Relaxed structures from a DFT study of Hf on Al's site next to Ti on Al's site in AlN (P63mc)

They can include metastable forms and reference structures, such as a clean host or a free molecule. Learned potentials proposed many of the starting structures, and made any amorphous part.

A periodic cell (Al148HfN150Ti, charge +1, net moment 1 μB), relaxed in HSE06:
300
Lattice="15.5237 0 0 -7.7618 13.4439 0 0 0 14.9044" pbc="T T T"
Al 0 1.793 -0.001
Al 3.103 1.793 -0.001
Al 6.208 1.788 0.001
Al 9.313 1.788 0
Al 12.419 1.79 0
Al -1.551 4.48 0
Al 1.551 4.48 -0.001
Al 4.652 4.479 0.003
Al 7.759 4.48 0.019
Al 10.869 4.476 0.01
Al -3.101 7.172 0.009
Al 3.1 7.172 0.001
Al 6.206 7.17 0.019
Al 9.309 7.168 0.018
Al -4.655 9.862 0.009
Al -1.552 9.86 -0.001
Al 1.55 9.86 -0.001
Al 4.652 9.861 0
Al 7.758 9.864 0.01
Al -0.001 12.546 -0.001
Al 6.207 12.55 0
Al -6.21 12.551 0
N 0 1.793 1.895
N 3.104 1.793 1.895
N 6.21 1.79 1.896
N 9.314 1.789 1.894
N 12.419 1.792 1.895
N -1.551 4.481 1.894
N 1.552 4.481 1.895
N 4.654 4.48 1.897
N 7.762 4.488 1.924
N 10.869 4.482 1.904
N -3.105 7.17 1.903
N 0 7.172 1.893
N 3.102 7.173 1.896
N 6.215 7.168 1.924
N 9.31 7.168 1.923
N -4.657 9.86 1.903
N -1.552 9.86 1.894
N 1.551 9.86 1.895
N 4.653 9.861 1.894
N 7.763 9.862 1.904
N -3.104 12.548 1.893
N 0 12.547 1.895
N 3.103 12.547 1.894
N 6.208 12.549 1.895
N -6.21 12.55 1.894
Al 1.552 0.899 2.481
Al 4.655 0.896 2.479
Al 7.762 0.893 2.481
Al 10.868 0.894 2.48
Al 13.972 0.897 2.48
Al 0.002 3.584 2.481
Al 3.102 3.584 2.483
Al 6.201 3.579 2.479
Al 9.321 3.576 2.478
Al 12.425 3.582 2.481
Al -1.547 6.272 2.478
Al 1.55 6.273 2.479
Al 4.647 6.27 2.479
Al 7.763 6.275 2.524
Al 10.872 6.272 2.491
Al -3.1 8.966 2.481
Al 0 8.964 2.48
Al 3.102 8.965 2.481
Al 6.204 8.974 2.478
Al 9.315 8.969 2.491
Al -4.657 11.658 2.478
Al -1.552 11.652 2.48
Al 1.552 11.652 2.481
Al 4.655 11.655 2.48
Al 7.761 11.66 2.481
N 1.553 0.9 4.378
N 4.654 0.896 4.374
N 7.763 0.895 4.38
N 10.871 0.893 4.376
N 13.974 0.898 4.376
N 0.003 3.585 4.378
N 3.104 3.585 4.381
N 6.199 3.576 4.373
N 9.326 3.571 4.37
N 12.427 3.581 4.377
N -1.543 6.27 4.373
N 1.55 6.272 4.374
N 4.643 6.27 4.373
N 10.877 6.271 4.394
N -3.099 8.966 4.376
N 0.001 8.963 4.378
N 3.103 8.965 4.38
N 6.202 8.981 4.37
N 9.316 8.974 4.394
N -4.656 11.662 4.373
N -1.552 11.653 4.378
N 1.552 11.652 4.379
N 4.656 11.657 4.376
N 7.762 11.661 4.377
N 7.765 6.276 4.479
Al 7.764 4.428 4.939
Al 6.164 7.199 4.938
Al 0.001 1.794 4.963
Al 3.105 1.793 4.963
Al 6.206 1.781 4.962
Al 9.32 1.778 4.965
Al 12.422 1.788 4.961
Al -1.546 4.48 4.962
Al 1.552 4.482 4.963
Al 4.654 4.48 4.963
Al 10.875 4.466 4.953
Al -3.081 7.175 4.952
Al 0.004 7.172 4.96
Al 3.092 7.173 4.962
Al 9.354 7.193 4.987
Al -4.641 9.877 4.952
Al -1.546 9.863 4.964
Al 1.551 9.861 4.965
Al 4.647 9.872 4.965
Al 7.752 9.874 4.953
Al 0.001 12.546 4.965
Al 3.104 12.548 4.964
Al -6.208 12.555 4.962
Al -3.102 12.552 4.961
Al 6.207 12.554 4.961
N 7.774 4.343 6.834
N -3.057 7.179 6.847
N 6.095 7.251 6.834
N -4.626 9.896 6.847
N 0.001 1.794 6.861
N 3.106 1.794 6.863
N 6.202 1.766 6.858
N 9.326 1.764 6.864
N 12.422 1.785 6.859
N -1.546 4.48 6.862
N 1.554 4.483 6.863
N 4.663 4.485 6.866
N 10.876 4.46 6.852
N 0.007 7.174 6.857
N 3.078 7.177 6.858
N 9.427 7.236 6.915
N -1.547 9.863 6.864
N 1.548 9.862 6.863
N 4.638 9.885 6.864
N 7.748 9.878 6.852
N 0.001 12.543 6.863
N 3.102 12.547 6.862
N -6.208 12.554 6.862
N -3.098 12.553 6.857
N 6.204 12.555 6.859
Ti 7.686 6.231 7.277
Al 1.553 0.903 7.448
Al 4.652 0.89 7.45
Al 7.762 0.886 7.448
Al 13.975 0.899 7.447
Al 0.006 3.583 7.448
Al 3.102 3.584 7.45
Al 12.436 3.57 7.444
Al 10.954 6.249 7.394
Al -1.525 6.27 7.445
Al 1.543 6.273 7.45
Al -3.094 8.969 7.438
Al 0.002 8.964 7.447
Al 3.095 8.969 7.448
Al 9.336 9.051 7.394
Al -4.647 11.678 7.445
Al -1.551 11.654 7.447
Al 1.551 11.651 7.448
Al 7.757 11.675 7.444
Al 10.876 0.884 7.451
Al 6.186 3.538 7.454
Al 9.343 3.538 7.455
Al 4.604 6.278 7.454
Al 6.182 9.013 7.455
Al 4.65 11.666 7.451
N 1.552 0.903 9.346
N 4.651 0.894 9.348
N 7.76 0.893 9.35
N 13.974 0.899 9.346
N 6.18 3.547 9.347
N 0.005 3.582 9.346
N 3.099 3.582 9.347
N 12.442 3.556 9.344
N 11.001 6.187 9.299
N -1.52 6.266 9.345
N 1.547 6.271 9.348
N 4.609 6.268 9.347
N -3.114 8.958 9.346
N -0.002 8.962 9.348
N 3.1 8.964 9.349
N 9.306 9.124 9.299
N -4.648 11.685 9.345
N -1.555 11.651 9.348
N 1.551 11.651 9.347
N 7.748 11.687 9.344
N 10.868 0.893 9.351
N 9.315 3.582 9.356
N 7.603 6.182 9.351
N 6.207 8.966 9.356
N 4.655 11.655 9.351
Hf 9.301 7.163 9.808
Al 0.001 1.794 9.934
Al 3.102 1.793 9.935
Al 6.199 1.769 9.943
Al 9.314 1.776 9.941
Al 12.427 1.776 9.939
Al 7.717 4.408 9.95
Al 10.903 4.415 9.943
Al -1.54 4.473 9.934
Al 1.551 4.48 9.935
Al 4.643 4.474 9.938
Al -3.037 7.167 9.938
Al 0.013 7.172 9.939
Al 3.078 7.174 9.943
Al 6.123 7.169 9.95
Al -4.626 9.92 9.938
Al -1.548 9.862 9.933
Al 1.548 9.862 9.935
Al 4.642 9.867 9.941
Al 7.722 9.925 9.943
Al 0 12.543 9.935
Al 3.1 12.546 9.938
Al -6.211 12.564 9.934
Al -3.097 12.559 9.939
Al 6.198 12.564 9.939
N -0.001 1.792 11.832
N 3.104 1.792 11.833
N 6.207 1.788 11.839
N 9.313 1.791 11.837
N 12.418 1.79 11.835
N -1.554 4.481 11.832
N 1.551 4.482 11.833
N 4.657 4.482 11.837
N 7.757 4.471 11.842
N 10.866 4.478 11.835
N -3.106 7.167 11.831
N -0.001 7.171 11.835
N 3.099 7.172 11.839
N 6.197 7.172 11.842
N -4.66 9.86 11.831
N -1.557 9.857 11.83
N 1.549 9.859 11.832
N 4.654 9.86 11.837
N 7.758 9.861 11.835
N -6.211 12.548 11.832
N -3.105 12.547 11.835
N -0.002 12.546 11.832
N 3.102 12.547 11.834
N 6.206 12.549 11.835
N 9.31 7.168 11.87
Al 1.551 0.899 12.42
Al 4.653 0.895 12.424
Al 7.76 0.891 12.423
Al 10.866 0.893 12.422
Al 13.972 0.897 12.423
Al 0.001 3.583 12.42
Al 3.101 3.583 12.421
Al 6.2 3.575 12.433
Al 9.312 3.577 12.432
Al 12.425 3.578 12.426
Al -1.546 6.27 12.425
Al 1.549 6.272 12.424
Al 4.644 6.271 12.433
Al 7.73 6.256 12.445
Al 10.889 6.259 12.449
Al -3.103 8.964 12.424
Al -0.001 8.964 12.42
Al 3.099 8.964 12.423
Al 6.201 8.966 12.432
Al 9.312 8.99 12.449
Al -4.658 11.66 12.425
Al -1.553 11.651 12.42
Al 1.55 11.651 12.42
Al 4.654 11.654 12.422
Al 7.758 11.662 12.426
N 1.551 0.897 14.315
N 4.655 0.896 14.319
N 7.761 0.895 14.318
N 10.866 0.896 14.317
N 13.971 0.897 14.318
N -0.001 3.585 14.315
N 3.103 3.585 14.316
N 6.21 3.585 14.328
N 9.312 3.587 14.328
N 12.418 3.585 14.319
N -1.555 6.274 14.319
N 1.55 6.273 14.319
N 4.657 6.275 14.328
N 7.757 6.272 14.332
N 10.865 6.273 14.332
N -3.108 8.961 14.318
N -0.002 8.963 14.316
N 3.102 8.963 14.318
N 6.21 8.96 14.328
N 9.313 8.962 14.332
N -4.659 11.65 14.319
N -1.553 11.65 14.316
N 1.551 11.651 14.316
N 4.656 11.652 14.317
N 7.761 11.651 14.319
Al 0 7.172 14.903
Al -3.104 12.548 14.903
Al 3.102 12.547 14.903

A periodic cell (Al148HfN150Ti, net moment 2 μB), relaxed in HSE06:
300
Lattice="15.5237 0 0 -7.7618 13.4439 0 0 0 14.9044" pbc="T T T"
Al -0.033 1.804 0.002
Al 9.377 1.802 0.005
Al 12.431 1.8 0.003
Al 2.993 1.872 0.002
Al -1.563 4.488 0
Al 1.528 4.507 0.002
Al 10.864 4.487 -0.001
Al -3.109 7.167 -0.001
Al 0.002 7.156 0.002
Al 3.101 7.173 -0.001
Al 9.308 7.163 0.001
Al -4.684 9.827 0
Al -1.515 9.794 -0.001
Al 1.568 9.844 0
Al 0.067 12.532 -0.001
Al 3.124 12.547 -0.001
Al 6.198 12.55 0
N -0.004 1.797 1.902
N 3.1 1.795 1.9
N 9.327 1.791 1.905
N 12.424 1.797 1.901
N -1.557 4.485 1.898
N 1.545 4.485 1.902
N 4.654 4.481 1.9
N 7.767 4.486 1.898
N 10.867 4.484 1.898
N -3.106 7.174 1.898
N -0.003 7.168 1.901
N 3.102 7.169 1.899
N 6.209 7.169 1.896
N 9.315 7.171 1.899
N -4.661 9.858 1.899
N -1.549 9.857 1.898
N 1.556 9.852 1.901
N 4.659 9.858 1.897
N 7.762 9.86 1.897
N -6.212 12.549 1.898
N 0.015 12.534 1.908
N 3.113 12.548 1.901
N 6.209 12.55 1.899
N 6.229 1.79 2.003
N -3.109 12.535 2.001
Al 1.548 0.899 2.491
Al 4.669 0.922 2.529
Al 7.777 0.888 2.51
Al 10.875 0.896 2.489
Al 13.97 0.897 2.488
Al -0.005 3.589 2.486
Al 3.103 3.593 2.489
Al 6.216 3.589 2.486
Al 9.313 3.585 2.484
Al 12.417 3.588 2.485
Al -1.555 6.275 2.485
Al 1.552 6.275 2.487
Al 4.657 6.272 2.481
Al 7.761 6.273 2.483
Al 10.865 6.274 2.484
Al -3.106 8.963 2.488
Al 0.007 8.957 2.489
Al 3.109 8.958 2.484
Al 6.209 8.96 2.481
Al 9.309 8.958 2.487
Al -4.686 11.635 2.521
Al -1.519 11.637 2.53
Al 1.568 11.643 2.49
Al 4.661 11.649 2.485
Al 7.756 11.65 2.486
N 1.55 0.896 4.389
N 4.646 0.899 4.417
N 7.776 0.887 4.407
N 10.872 0.895 4.386
N 13.971 0.895 4.383
N -0.004 3.587 4.381
N 3.102 3.586 4.387
N 6.21 3.596 4.394
N 9.315 3.585 4.384
N 12.418 3.587 4.382
N -1.554 6.276 4.382
N 1.551 6.276 4.382
N 4.656 6.276 4.38
N 7.763 6.276 4.381
N 10.866 6.275 4.381
N -3.105 8.966 4.386
N 0 8.962 4.385
N 3.107 8.961 4.381
N 6.211 8.962 4.379
N 9.314 8.963 4.384
N -4.667 11.646 4.405
N -1.544 11.647 4.411
N 1.559 11.647 4.388
N 4.66 11.649 4.382
N 7.761 11.651 4.383
Al -0.004 1.795 4.967
Al 3.098 1.797 4.984
Al 6.215 1.798 4.963
Al 9.322 1.794 4.974
Al 12.421 1.795 4.968
Al -1.555 4.483 4.968
Al 1.549 4.484 4.966
Al 4.658 4.485 4.968
Al 7.762 4.484 4.97
Al 10.866 4.482 4.966
Al -3.106 7.169 4.968
Al -0.001 7.168 4.968
Al 3.106 7.17 4.966
Al 6.209 7.17 4.965
Al 9.313 7.169 4.967
Al -4.66 9.853 4.981
Al -1.55 9.852 4.982
Al 1.557 9.855 4.969
Al 4.659 9.857 4.967
Al 7.76 9.858 4.968
Al -6.217 12.548 4.98
Al -3.107 12.547 4.978
Al 0.012 12.545 4.988
Al 3.111 12.547 4.969
Al 6.209 12.548 4.968
N -0.005 1.796 6.861
N 3.101 1.794 6.879
N 6.21 1.793 6.869
N 9.319 1.795 6.869
N 12.42 1.795 6.864
N -1.555 4.483 6.863
N 1.547 4.484 6.86
N 4.656 4.484 6.865
N 7.763 4.483 6.867
N 10.867 4.484 6.862
N -3.106 7.17 6.863
N -0.002 7.169 6.863
N 3.104 7.17 6.863
N 6.209 7.171 6.862
N 9.314 7.17 6.864
N -4.659 9.858 6.875
N -1.552 9.856 6.876
N 1.555 9.856 6.864
N 4.658 9.858 6.864
N 7.761 9.858 6.865
N -6.212 12.546 6.873
N -3.106 12.546 6.878
N 0.003 12.544 6.882
N 3.109 12.547 6.864
N 6.21 12.548 6.864
Al 1.543 0.898 7.446
Al 7.764 0.901 7.449
Al 10.87 0.896 7.449
Al 13.969 0.897 7.449
Al -0.003 3.588 7.448
Al 3.101 3.594 7.443
Al 6.209 3.586 7.448
Al 9.316 3.588 7.449
Al 12.417 3.587 7.45
Al -1.554 6.274 7.45
Al 1.552 6.275 7.448
Al 4.657 6.276 7.449
Al 7.761 6.275 7.45
Al 0.005 8.959 7.45
Al 1.561 11.647 7.45
Al 4.66 0.898 7.457
Al 10.865 6.274 7.45
Al -3.107 8.958 7.453
Al 3.107 8.961 7.451
Al 6.209 8.961 7.451
Al 9.31 8.96 7.452
Al -1.553 11.65 7.458
Al 4.659 11.65 7.451
Al 7.758 11.649 7.453
Al -4.658 11.652 7.459
N 1.537 0.896 9.335
N 7.766 0.9 9.347
N 10.871 0.894 9.343
N 13.968 0.896 9.345
N -0.005 3.588 9.343
N 3.098 3.598 9.331
N 6.208 3.585 9.348
N 9.316 3.589 9.342
N 12.417 3.587 9.346
N -1.555 6.275 9.346
N 1.551 6.277 9.343
N 4.657 6.277 9.344
N 7.76 6.276 9.345
N 10.865 6.274 9.347
N -3.108 8.958 9.346
N 0.006 8.959 9.343
N 3.108 8.961 9.347
N 6.209 8.961 9.348
N 9.31 8.961 9.348
N 1.563 11.646 9.341
N 4.659 11.649 9.347
N 7.758 11.649 9.348
N 4.657 0.897 9.37
N -1.553 11.649 9.36
N -4.658 11.653 9.363
Al -0.009 1.797 9.931
Al 3.082 1.808 9.9
Al 6.22 1.799 9.941
Al 9.324 1.798 9.924
Al 12.418 1.794 9.932
Al -1.556 4.483 9.933
Al 1.546 4.486 9.929
Al 4.652 4.484 9.927
Al 7.763 4.483 9.93
Al 10.865 4.482 9.935
Al -3.107 7.167 9.935
Al 0 7.168 9.931
Al 3.105 7.169 9.933
Al 6.208 7.169 9.935
Al 9.311 7.168 9.933
Al -1.55 9.844 9.92
Al -4.66 9.851 9.928
Al 1.557 9.856 9.933
Al 4.658 9.858 9.935
Al 7.759 9.858 9.935
Al -3.103 12.543 9.946
Al 0.015 12.547 9.912
Al 3.11 12.548 9.934
Al 6.207 12.549 9.933
Al -6.22 12.554 9.926
N -0.015 1.801 11.826
N 3.055 1.822 11.775
N 9.334 1.8 11.813
N 12.421 1.798 11.827
N -1.559 4.485 11.83
N 1.537 4.491 11.824
N 4.643 4.484 11.818
N 7.768 4.485 11.82
N 10.866 4.484 11.831
N -3.108 7.169 11.833
N -0.003 7.165 11.826
N 3.102 7.17 11.829
N 6.208 7.168 11.832
N 9.312 7.168 11.829
N -4.661 9.847 11.824
N -1.547 9.833 11.811
N 1.556 9.854 11.83
N 4.658 9.858 11.832
N 7.76 9.859 11.833
N 0.028 12.539 11.798
N 3.113 12.549 11.83
N -6.224 12.558 11.822
N 6.206 12.551 11.829
N 6.224 1.793 11.854
N -3.098 12.538 11.878
Al 4.608 0.946 12.327
Al 1.534 0.909 12.41
Al 7.803 0.879 12.394
Al 10.876 0.898 12.419
Al 13.965 0.899 12.417
Al -0.009 3.591 12.416
Al 3.089 3.6 12.41
Al 6.206 3.611 12.422
Al 9.313 3.586 12.417
Al 12.415 3.587 12.417
Al -1.555 6.274 12.417
Al 1.549 6.276 12.416
Al 4.653 6.273 12.421
Al 7.76 6.271 12.42
Al 10.863 6.273 12.418
Al -3.105 8.959 12.412
Al 0.009 8.95 12.414
Al 3.109 8.959 12.419
Al 6.208 8.959 12.42
Al 9.307 8.955 12.417
Al -4.695 11.635 12.386
Al -1.498 11.621 12.355
Al 1.57 11.645 12.421
Al 4.66 11.65 12.419
Al 7.751 11.652 12.417
N 4.426 1.038 14.166
N -1.397 11.535 14.242
N 7.943 0.833 14.267
N 1.494 0.905 14.313
N 10.91 0.895 14.316
N 13.963 0.897 14.315
N -0.015 3.595 14.318
N 3.065 3.639 14.31
N 9.318 3.591 14.317
N 12.416 3.59 14.317
N 6.194 3.687 14.283
N -1.557 6.278 14.317
N 1.546 6.283 14.314
N 4.645 6.293 14.316
N 7.766 6.284 14.315
N 10.866 6.277 14.317
N 0.026 8.928 14.313
N 9.3 8.946 14.315
N -3.106 8.965 14.317
N 3.113 8.957 14.316
N 6.208 8.96 14.316
N -4.767 11.598 14.28
N 1.601 11.623 14.318
N 4.664 11.645 14.316
N 7.734 11.647 14.315
Ti 6.226 1.66 14.834
Hf -3.028 12.606 14.846
Al 4.65 4.498 14.899
Al 7.75 4.49 14.899
Al 6.207 7.166 14.899
Al 4.66 9.855 14.902
Al 7.754 9.855 14.901
Al -6.263 12.556 14.9

A periodic cell (Al148HfN150Ti, charge -1, net moment 3 μB), relaxed in HSE06:
300
Lattice="15.5237 0 0 -7.7618 13.4439 0 0 0 14.9044" pbc="T T T"
Ti 6.187 1.585 0.005
Al -0.036 1.804 0.004
Al 12.429 1.8 0.004
Al -1.562 4.488 0.001
Al 1.531 4.506 0.004
Al 7.75 4.479 -0.001
Al 10.864 4.486 0.001
Al -3.109 7.169 0.001
Al 0.003 7.156 0.005
Al 3.103 7.171 0
Al 9.311 7.165 0.003
Al -4.677 9.841 0.001
Al 1.562 9.853 0.001
Al 4.658 9.857 -0.001
Al 0.03 12.575 0.009
Al 6.198 12.551 0
N -0.007 1.797 1.904
N 3.095 1.794 1.895
N 9.324 1.791 1.9
N 12.423 1.797 1.904
N -1.557 4.485 1.9
N 1.545 4.484 1.904
N 4.651 4.49 1.904
N 7.769 4.493 1.905
N 10.867 4.484 1.901
N -3.105 7.172 1.901
N -0.002 7.165 1.904
N 3.102 7.17 1.9
N 6.21 7.172 1.9
N 9.316 7.172 1.902
N 1.559 9.847 1.904
N -4.662 9.852 1.903
N -1.547 9.853 1.902
N 4.66 9.858 1.9
N 7.762 9.859 1.9
N -6.214 12.548 1.901
N 0.026 12.524 1.933
N 3.116 12.547 1.903
N 6.209 12.551 1.9
N 6.223 1.82 2.101
N -3.113 12.52 2.052
Al 1.55 0.898 2.488
Al 4.674 0.917 2.524
Al 7.762 0.887 2.5
Al 10.868 0.896 2.484
Al 13.969 0.897 2.488
Al -0.004 3.588 2.486
Al 3.108 3.588 2.485
Al 6.213 3.605 2.506
Al 9.308 3.581 2.482
Al 12.416 3.587 2.485
Al -1.555 6.275 2.486
Al 1.553 6.274 2.488
Al 4.656 6.274 2.482
Al 7.763 6.275 2.484
Al 10.865 6.274 2.485
Al -3.104 8.965 2.487
Al 0.007 8.958 2.489
Al 3.109 8.958 2.485
Al 6.21 8.961 2.483
Al 9.311 8.958 2.487
Al -4.683 11.632 2.523
Al -1.518 11.64 2.536
Al 1.571 11.641 2.493
Al 4.661 11.65 2.484
Al 7.757 11.652 2.484
N 1.546 0.896 4.388
N 4.636 0.898 4.426
N 7.786 0.883 4.413
N 10.875 0.895 4.384
N 13.97 0.895 4.384
N -0.004 3.588 4.382
N 3.102 3.588 4.387
N 6.211 3.617 4.413
N 9.316 3.586 4.385
N 12.419 3.587 4.383
N -1.554 6.275 4.384
N 1.553 6.276 4.384
N 4.655 6.281 4.382
N 7.764 6.282 4.384
N 10.867 6.276 4.383
N -3.105 8.963 4.388
N 0.003 8.959 4.387
N 3.11 8.96 4.383
N 6.211 8.963 4.382
N 9.313 8.961 4.386
N -4.676 11.639 4.413
N -1.539 11.64 4.422
N 1.568 11.641 4.394
N 4.662 11.649 4.382
N 7.758 11.65 4.383
Al 6.215 1.799 4.933
Al -0.004 1.795 4.965
Al 3.097 1.796 4.982
Al 9.322 1.793 4.971
Al 12.42 1.794 4.967
Al -1.555 4.483 4.969
Al 1.55 4.483 4.964
Al 4.656 4.49 4.972
Al 7.766 4.489 4.973
Al 10.866 4.482 4.966
Al -3.106 7.169 4.969
Al 0 7.168 4.969
Al 3.106 7.171 4.969
Al 6.21 7.171 4.967
Al 9.314 7.17 4.97
Al -1.549 9.85 4.983
Al -4.661 9.852 4.982
Al 1.559 9.854 4.97
Al 4.659 9.858 4.969
Al 7.761 9.858 4.969
Al -6.218 12.548 4.978
Al -3.109 12.545 4.966
Al 0.017 12.543 4.983
Al 3.112 12.547 4.968
Al 6.209 12.547 4.969
N -0.007 1.796 6.86
N 3.096 1.797 6.878
N 6.211 1.795 6.853
N 9.324 1.797 6.867
N 12.421 1.796 6.863
N -1.555 4.484 6.865
N 1.545 4.486 6.859
N 4.653 4.489 6.866
N 7.767 4.488 6.868
N 10.87 4.485 6.862
N -3.106 7.168 6.865
N -0.001 7.168 6.865
N 3.105 7.171 6.866
N 6.21 7.172 6.866
N 9.315 7.171 6.867
N -1.552 9.85 6.876
N -4.659 9.854 6.876
N 1.556 9.853 6.865
N 4.659 9.858 6.867
N 7.761 9.859 6.867
N -6.215 12.546 6.871
N -3.107 12.543 6.87
N 0.007 12.542 6.878
N 3.112 12.547 6.863
N 6.21 12.548 6.866
Al 1.542 0.897 7.443
Al 4.662 0.898 7.44
Al 7.763 0.902 7.435
Al 10.871 0.896 7.447
Al 13.969 0.897 7.45
Al -0.003 3.587 7.448
Al 3.101 3.596 7.442
Al 6.21 3.585 7.437
Al 9.317 3.59 7.448
Al -1.552 11.649 7.447
Al 1.562 11.647 7.447
Al 12.418 3.587 7.45
Al -1.553 6.274 7.452
Al 1.552 6.275 7.45
Al 4.658 6.276 7.454
Al 7.761 6.275 7.454
Al 10.866 6.274 7.452
Al -3.107 8.958 7.454
Al 0.006 8.959 7.452
Al 3.107 8.961 7.455
Al 6.209 8.962 7.455
Al 9.311 8.961 7.456
Al 7.758 11.65 7.455
Al -4.658 11.652 7.452
Al 4.659 11.651 7.454
N 1.533 0.894 9.329
N 7.768 0.901 9.331
N 10.874 0.893 9.339
N 13.968 0.896 9.345
N -0.004 3.588 9.344
N 3.099 3.603 9.327
N 6.209 3.589 9.335
N 9.317 3.593 9.338
N 12.417 3.587 9.346
N -1.554 6.275 9.348
N 1.552 6.277 9.345
N 4.658 6.277 9.349
N 7.76 6.277 9.349
N 10.866 6.275 9.349
N -3.109 8.958 9.345
N 0.008 8.959 9.343
N -1.552 11.646 9.344
N 1.565 11.645 9.337
N 4.659 11.649 9.35
N 4.656 0.897 9.351
N 3.108 8.961 9.351
N 6.21 8.962 9.352
N 9.31 8.961 9.351
N 7.758 11.649 9.35
N -4.66 11.651 9.353
Al -0.007 1.796 9.932
Al 3.082 1.808 9.886
Al 6.22 1.799 9.926
Al 9.323 1.799 9.915
Al 12.417 1.794 9.934
Al -1.555 4.483 9.935
Al 1.549 4.485 9.932
Al 4.656 4.48 9.931
Al 7.76 4.48 9.933
Al 10.864 4.482 9.937
Al -3.107 7.169 9.938
Al 0.001 7.169 9.935
Al 3.106 7.169 9.938
Al 6.209 7.169 9.941
Al 9.312 7.168 9.939
Al -1.55 9.847 9.919
Al -4.659 9.855 9.933
Al 1.556 9.859 9.938
Al 4.658 9.858 9.94
Al 7.76 9.858 9.94
Al -3.102 12.542 9.933
Al 0.013 12.548 9.905
Al 3.106 12.548 9.937
Al 6.207 12.549 9.937
Al -6.216 12.553 9.929
N -0.016 1.8 11.826
N 3.047 1.827 11.75
N 6.224 1.795 11.823
N 9.34 1.807 11.793
N 12.421 1.798 11.827
N -1.558 4.486 11.831
N 1.538 4.491 11.825
N 4.649 4.48 11.822
N 7.765 4.482 11.823
N 10.868 4.486 11.832
N -3.107 7.169 11.834
N -0.002 7.166 11.828
N 3.104 7.17 11.833
N 6.209 7.168 11.836
N 9.312 7.169 11.833
N -1.548 9.831 11.804
N -4.659 9.85 11.826
N 1.556 9.857 11.834
N 4.659 9.858 11.836
N 7.761 9.86 11.837
N -3.096 12.533 11.848
N 0.025 12.539 11.781
N 3.109 12.549 11.833
N -6.22 12.558 11.823
N 6.206 12.551 11.833
Al 4.61 0.942 12.306
Al 1.541 0.91 12.411
Al 7.799 0.885 12.388
Al 10.868 0.901 12.42
Al 13.965 0.9 12.42
Al -0.006 3.59 12.418
Al 3.093 3.592 12.411
Al 6.208 3.589 12.445
Al 9.312 3.583 12.417
Al 12.415 3.587 12.419
Al -1.554 6.276 12.419
Al 1.55 6.276 12.42
Al 4.656 6.267 12.426
Al 7.761 6.266 12.426
Al 10.864 6.274 12.422
Al -3.103 8.963 12.416
Al 0.007 8.955 12.418
Al 3.106 8.961 12.424
Al 6.209 8.959 12.425
Al 9.311 8.958 12.423
Al -4.68 11.644 12.405
Al -1.501 11.627 12.36
Al 1.557 11.654 12.434
Al 4.656 11.652 12.424
Al 7.757 11.654 12.422
N 4.366 1.029 14.103
N 7.984 0.832 14.218
N -1.392 11.513 14.228
N 1.478 0.906 14.313
N 10.918 0.898 14.315
N 13.961 0.898 14.317
N -0.015 3.596 14.32
N 3.063 3.642 14.311
N 9.325 3.595 14.317
N 12.418 3.592 14.319
N 6.207 3.672 14.302
N -1.556 6.277 14.319
N 1.547 6.283 14.317
N 4.647 6.289 14.32
N 7.77 6.284 14.321
N 10.868 6.277 14.32
N 0.027 8.922 14.316
N 9.303 8.948 14.319
N -3.106 8.959 14.32
N 3.112 8.957 14.32
N 6.209 8.96 14.321
N -4.756 11.602 14.289
N 1.588 11.627 14.327
N 4.661 11.646 14.319
N 7.735 11.648 14.318
Al 9.367 1.796 14.897
Al 2.99 1.866 14.896
Al 4.661 4.484 14.899
Al 6.209 7.163 14.902
Al -1.516 9.798 14.903
Al 7.758 9.857 14.903
Al -6.247 12.554 14.899
Al 3.111 12.55 14.902
Hf -2.979 12.658 14.876
